| Crystal | System | Functional | Remark | ΔM_spin of the FM slab upon adsorption [μB per molecule] |
|---|---|---|---|---|
| bare Ni(111) | ordered monolayer of the thiol C18H38S (R-SH → RS* + ½ H2, R = octadecyl), 5.5 molecules per nm², 2 per cell | rev-vdW-DF2 | not checked against measurements; uncertain by about 0.2 μB | -0.3 |